Task: estimate the RPBE result for a single adatom of Ru on Co(0001) with one quarter of its top-layer sites taken by Sn (remark: the added element's arrangement is assumed).
Answer: shortest distance to an Co atom at the most stable adsorption site 2.41 Å, vertical adatom height in the most favourable adsorption site, referenced to the clean surface's outermost atom 0.98 Å, QTAIM (Bader) charge at the minimum-energy site -0.24 e and adatom spin moment magnitude (Hirshfeld) at the preferred adsorption site 1.73 Bohr magnetons